Q: What does GGA-PBEsol give for Al₂CoRh (space group P4/mmm) (P4/mmm order with 33% unlike pairs)?
A: The crystallographic density Dx is 7.329 g/cm3 and the average nearest-neighbor distance is 2.492 angstrom.

Q: What does r2SCAN+D3(BJ) give for Fe₂In₂STe₃ (space group P3m1)?
A: The crystallographic density Dx is 5.371 g/cm3, the average nearest-neighbor distance is 2.527 angstrom, the lattice parameter a is 4.102 angstrom, the lattice parameter c is 16.04 angstrom and the ⟨d⟩ from the Fe site to its 4 NNs is 2.469 angstrom.

Q: What does GGA-PBEsol give for Mn₄W₂GeSi (space group P4/mmm)?
A: The crystallographic density Dx is 11.77 g/cm3, the average nearest-neighbor distance is 2.496 angstrom, the lattice parameter a is 4.156 angstrom, the lattice parameter c is 5.621 angstrom and the ⟨d⟩ from the W site to its 14 NNs is 2.690 angstrom.

Q: What does r2SCAN meta-GGA give for PdCo2PtIn2 (space group P3m1)?
A: The crystallographic density Dx is 11.36 g/cm3, the average nearest-neighbor distance is 2.664 angstrom, the lattice parameter a is 4.471 angstrom, the lattice parameter c is 5.483 angstrom and the average first-shell bond length around the In site is 2.696 angstrom.

Task: estimate the r2SCAN meta-GGA result for In₂TiZr₃C₂ (space group P3m1).
Answer: crystallographic density Dx 6.792 g/cm3, average nearest-neighbor distance 2.466 angstrom, lattice parameter a 3.310 angstrom, lattice parameter c 14.82 angstrom and ⟨d⟩ from the Ti site to its 3 NNs 2.176 angstrom

Q: What does GGA-PBEsol give for BiGaCd₂O₆ (space group R3)?
A: The crystallographic density Dx is 8.091 g/cm3, the average nearest-neighbor distance is 2.057 angstrom, the lattice parameter a is 5.524 angstrom, the lattice parameter c is 13.96 angstrom and the ⟨d⟩ from the Cd site to its 6 NNs is 2.343 angstrom.

Task: estimate the r2SCAN meta-GGA result for SnGa₂Al₂O₈ (space group C2/m).
Answer: crystallographic density Dx 5.028 g/cm3, average nearest-neighbor distance 1.841 angstrom, lattice parameter a 11.97 angstrom, lattice constant b 3.060 angstrom, lattice parameter c 9.480 angstrom and conventional-cell β 123.1 deg

Task: estimate the GGA-PBEsol result for TiSnSe (space group P4/nmm).
Answer: crystallographic density Dx 6.902 g/cm3, average nearest-neighbor distance 2.683 angstrom, lattice parameter a 3.859 angstrom, lattice parameter c 7.934 angstrom and ⟨d⟩ from the Sn site to its 8 NNs 2.842 angstrom

Q: What does r2SCAN meta-GGA give for Mg4FeSTe4 (space group I-4)?
A: The crystallographic density Dx is 3.821 g/cm3, the average nearest-neighbor distance is 2.562 angstrom, the lattice parameter a is 9.833 angstrom, the lattice parameter c is 6.252 angstrom and the ⟨d⟩ from the Fe site to its 4 NNs is 2.649 angstrom.

Task: estimate the r2SCAN meta-GGA result for AgPd₂CoMg₄ (space group R3̄m) (remark: not the ground state).
Answer: crystallographic density Dx 6.164 g/cm3, average nearest-neighbor distance 2.710 angstrom, lattice parameter a 4.494 angstrom, lattice parameter c 22.04 angstrom and ⟨d⟩ from the Co site to its 8 NNs 2.721 angstrom

Task: estimate the GGA-PBEsol result for TaLa₆O₁₂ (space group R3̄).
Answer: crystallographic density Dx 6.724 g/cm3, average nearest-neighbor distance 2.214 angstrom, lattice parameter a 10.24 angstrom, lattice parameter c 9.838 angstrom and ⟨d⟩ from the La site to its 7 NNs 2.462 angstrom

Task: estimate the r2SCAN meta-GGA result for Ta₂Ge (space group I4/mmm).
Answer: crystallographic density Dx 14.16 g/cm3, average nearest-neighbor distance 2.815 angstrom, lattice parameter a 3.424 angstrom, lattice parameter c 8.695 angstrom and ⟨d⟩ from the Ge site to its 10 NNs 2.834 angstrom

Q: What does HSE06+D3 give for C₆H₁₀Cl₄N₄Pd (space group P1̄)?
A: The crystallographic density Dx is 2.005 g/cm3, the average nearest-neighbor distance is 1.273 angstrom, the lattice parameter a is 7.110 angstrom, the lattice constant b is 7.140 angstrom, the lattice parameter c is 7.229 angstrom and the ⟨d⟩ from the Pd site to its 4 NNs is 2.304 angstrom.

Q: What does GGA-PBEsol give for AlFeCo (space group I4mm)?
A: The crystallographic density Dx is 6.889 g/cm3, the average nearest-neighbor distance is 2.419 angstrom, the lattice parameter a is 2.793 angstrom, the lattice parameter c is 8.758 angstrom and the ⟨d⟩ from the Co site to its 12 NNs is 2.552 angstrom.

Task: estimate the GGA-PBEsol result for Cu₅MnP (space group P4/mmm).
Answer: crystallographic density Dx 7.574 g/cm3, average nearest-neighbor distance 2.394 angstrom, lattice parameter a 3.765 angstrom, lattice parameter c 6.243 angstrom and average first-shell bond length around the Cu site 2.493 angstrom

Task: estimate the r2SCAN meta-GGA result for Sn₃InY₁₂ (space group P4/mmm).
Answer: crystallographic density Dx 5.628 g/cm3, average nearest-neighbor distance 3.415 angstrom, lattice parameter a 4.844 angstrom, lattice parameter c 19.34 angstrom and ⟨d⟩ from the In site to its 12 NNs 3.435 angstrom

Task: estimate the r2SCAN meta-GGA result for Fe5Al2C3 (space group R-3m).
Answer: crystallographic density Dx 6.029 g/cm3, average nearest-neighbor distance 2.055 angstrom, lattice parameter a 2.836 angstrom, lattice parameter c 43.80 angstrom and average first-shell bond length around the Fe site 1.953 angstrom

Task: estimate the GGA-PBEsol result for NiMn₅ (space group P6₃/mmc).
Answer: crystallographic density Dx 8.284 g/cm3, average nearest-neighbor distance 2.343 angstrom, lattice parameter a 4.501 angstrom, lattice parameter c 7.619 angstrom and average first-shell bond length around the Mn site 2.579 angstrom

Q: What does HSE06 hybrid DFT give for Mg₂SrTe₃ (space group P3̄m1)?
A: The crystallographic density Dx is 4.862 g/cm3, the average nearest-neighbor distance is 3.038 angstrom, the lattice parameter a is 4.360 angstrom, the lattice parameter c is 10.77 angstrom and the ⟨d⟩ from the Mg site to its 6 NNs is 3.004 angstrom.

Task: estimate the GGA-PBEsol result for SmLiS₂ (space group P4/mmm).
Answer: crystallographic density Dx 4.417 g/cm3 and average nearest-neighbor distance 2.678 angstrom

Task: estimate the r2SCAN meta-GGA result for Hf₃Sc₅O₈ (space group R3̄m).
Answer: crystallographic density Dx 8.121 g/cm3, average nearest-neighbor distance 2.202 angstrom, lattice parameter a 6.171 angstrom, lattice parameter c 16.52 angstrom and ⟨d⟩ from the O site to its 6 NNs 2.255 angstrom

Q: What does GGA-PBEsol give for PdCr (space group P4/mmm)?
A: The crystallographic density Dx is 9.809 g/cm3, the average nearest-neighbor distance is 2.657 angstrom, the lattice parameter a is 2.657 angstrom, the lattice parameter c is 3.799 angstrom and the ⟨d⟩ from the Pd site to its 12 NNs is 2.667 angstrom.

Q: What does r2SCAN meta-GGA give for Sc₂TeSe (space group P1)?
A: The crystallographic density Dx is 5.328 g/cm3, the average nearest-neighbor distance is 2.759 angstrom, the lattice parameter a is 7.804 angstrom, the lattice constant b is 7.839 angstrom and the lattice parameter c is 8.279 angstrom.

Task: estimate the r2SCAN meta-GGA result for V₂ZrSiC₄ (space group P3m1).
Answer: crystallographic density Dx 4.585 g/cm3, average nearest-neighbor distance 1.945 angstrom, lattice parameter a 3.345 angstrom, lattice parameter c 10.06 angstrom and average first-shell bond length around the V site 1.942 angstrom